## SrI4 [P-1], V_I⁰ defect (next to 2 I and 1 Sr), 30-atom cell
B3LYP results
computed maximum bandgap in the neighbourhood of the Fermi energy: 2.095 eV
M_tot per cell: 1 μ_B
maximum site-projected spin moment: 0.375 μ_B

## orthorhombic PbO
vdW-DF-C09 results
conduction-band effective mass: 0.38 m_0

## Co8Al [I4/mmm]
EAM (force field) results
shear modulus (VRH average): 50.37 GPa
VRH Young's modulus: 136.2 GPa
c11: 242.9 GPa
c12: 81.69 GPa
c13: 136.4 GPa
c33: 185.7 GPa

## SrCaSb [I4/mmm], (100) slab, 9.7 Å film
HSE12s results
CBM depth below vacuum: 2.38 eV